DFT results

When the reaction Hf* + 4 F* + 3 SiH4(g) → Hf vacancy + HfH3F(g) + 3 SiH3F(g) at a top Hf atom (originally bonded to 6 F; already out on the surface, 6.3 Å from its lattice site) on fluorinated monoclinic HfO2(-111), with 18.3 F per nm² (in a rebuilt form of the surface, 1.31 nm² cell) is calculated with ωB97M-V//r2SCAN+rVV10 (remark: r2SCAN+rVV10 missed its lab check on which materials etch; the surface has many rebuilt forms, and lower ones may exist; the surface is metastable, as it has a lower form), the overall reaction energy per atom removed is 5.82 eV.

When the reaction Al* + 3 F* + pyridine(g) → Al vacancy + AlF3(py)(g) (py = pyridine) at a top Al atom (originally bonded to 6 F) on α-AlF3(01-12) at its sixfold-coordinated site (1.92 nm² slab cell) is calculated with rev-vdW-DF2//r2SCAN+rVV10 (remark: not checked against measurements), the overall reaction energy per atom removed is 2.98 eV.